Calculated properties

With DD-PBE0 on HSE06 geometries, we obtain for the complex formed by chlorine incorporated on the oxygen sublattice and carbon incorporated on the aluminum sublattice (Cl(O)–C(Al)) in α-alumina [R-3c] (charge +1, spin 1/2, about C1 symmetry, nucleus: Cl with 3 Al at 2.13 to 2.27 Å and 1 C at 2.39 Å, part of the defect, 2.39 Å from the atom with the most spin) a Voronoi spin population of the atom of 0.051 electrons.
Calculations on germanium in an interstitial position (Ge(i)) in zinc-blende boron nitride (in the lowest form on its migration path) with r2SCAN (remark: not checked against measurements) yield a defect relaxation volume for q = 0 of 21.4 Å³.
Calculations on the band of the antisymmetric deformation of CH3 bonded to N (mixed with the umbrella of CH3 bonded to N; the higher in wavenumber of 2 such; 16 modes per cell) at the reacting site after the step Hf(NMe2)4 → Hf(NMe2)3* + NMe2* on Ru(0001), with a quarter layer of O in hcp hollows (2×2) (1.0 nm² cell) with rev-vdW-DF2 (remark: such values missed their lab check in r2SCAN+rVV10; the product may have lower forms) yield an intensity-weighted average harmonic wavenumber of 1438 cm⁻¹.
With PBEsol, we obtain for TaAl3 [I4/mmm] (D022 structure, under a constant hydrostatic tension of 2 GPa, in tension along [100], other stresses relaxed, stress and strain counted from the hydrostatic state) a σ_true at 1% tensile strain of 2.07 GPa, a σ_true at 2.5% tensile strain of 5.07 GPa, a σ_true at 5% tensile strain of 9.83 GPa, a σ_true at 7.5% tensile strain of 14.0 GPa, a σ_true at 10% tensile strain of 17.3 GPa and a σ_true at 12.5% tensile strain of 19.7 GPa.